First-principles data

NiZrF6 (space group R-3), neutral Ni vacancy, 32-atom cell / MN15 (remark: doubtful: the run may have ended in a false, metastable or unconverged electronic or spin state) / theoretical maximum bandgap in the neighbourhood of the Fermi energy 2.751 eV / cell spin magnetic moment 4 Bohr magnetons / largest on-site spin moment 1.233 Bohr magnetons